First-principles data

Q: What does HSE06 give for a Mo substitutional on Ta (next to 4 Nb and 4 Ta) in ordered Ta$_{0.6}$Nb$_{0.4}$ (I4/mmm) (1 in 15)?
A: The density of states within about 0.4 eV of the Fermi level is 1.081 states/eV per atom.

Task: estimate the PBEsol result for Rh$_2$CoSe$_4$ (Fd$\bar{3}$m).
Answer: density of states within about 0.4 eV of the Fermi level 0.584 states/eV per atom, shear modulus (Hill average) 36.92 GPa, Young's modulus (Hill average) 101.2 GPa, elastic constant C11 183.2 GPa, elastic constant C12 104.7 GPa and elastic constant C44 35.45 GPa

Task: estimate the r²SCAN result for a Ge substitutional on Al (site 1 of 3) in Al$_5$NiPd$_4$ (P4/mmm) (1 in 20).
Answer: density of states within about 0.4 eV of the Fermi level 0.324 states/eV per atom

Q: What does HSE06 give for Al$_4$Ag$_3$MgSr$_2$ (P$\bar{4}$m2)?
A: The density of states within about 0.4 eV of the Fermi level is 0.446 states/eV per atom.